First-principles data

1. trigonal strontium cerium oxide (SrCeO3) in P3m1, No. 156, (11-20) surface, film thickness 5.7 Å: DFT-HSE06 theoretical energy gap 3.7 eV
2. orthorhombic Cd2HgSTe2 in Imm2, No. 44, (0 1 0) surface, film thickness 6.7 Å: PBE0@PBE electron affinity 3.6 eV
3. rhombohedral yttrium monoaluminate (YAlO3) in R-3c, No. 167, (11-20) surface, film thickness 5.3 Å: DFT-PBEsol E_surf 1.3 J/m²
4. zinc-blende titanium(IV) carbide, (1 1 0) surface, film thickness 8.3 Å: DFT-PBEsol E_surf 2.1 J/m²; vs experimental value: TiC (Fm-3m): mean surface energy 1.19 J/m² (polycrystal)
5. trigonal MoCrC2 in P-3m1, No. 164, (10-10) surface, film thickness 9.7 Å: DFT-r2SCAN (remark: doubtful: it includes the strain energy of another functional's geometry) E_surf 2.3 J/m²
6. tetragonal Re2Al in I4/mmm, No. 139, Al_Re^{0}, 27-site supercell, μ_Al at the Al-rich limit: DFT-PBE (remark: doubtful: it includes the strain energy of another functional's geometry) defect formation energy 1.1 eV
7. rhombohedral zinc silicon nitride (ZnSiN2) in R3m, No. 160, N_i^{0}, vs. pure elements, 28 atoms/cell: DFT (LDA) (remark: doubtful: it includes the strain energy of another functional's geometry) defect formation energy 1.7 eV
8. triclinic Hf8C3N5 in P-1, No. 2, C_N^{0} (site 3 of 3), vs. pure elements, 32 atoms/cell: DFT-r2SCAN defect formation energy 2.0 eV